formula, symmetry, functional, spin Hall conductivity in r2SCAN with the spin along its own flow [ħ/e S/cm], spin Hall conductivity in r2SCAN [ħ/e S/cm]
Ge2 Pt3, No. 62, "r2SCAN, intrinsic part, bands filled at 300 K", 165, 366
C3 Hf1 Ta5, No. 157, "r2SCAN, intrinsic part, bands filled at 300 K", 170, -795
Pd2 Pt1, No. 71, "r2SCAN, intrinsic part, bands filled at 300 K", 558, 1261
C6 Hf4 Ta5, No. 8, "r2SCAN, intrinsic part, bands filled at 300 K", 187, -1036